- AuBSe2 [I-42d]: HSE theoretical bandgap 1.63 eV
- MgSb2S4 [Pnma]: HSE theoretical bandgap 1.93 eV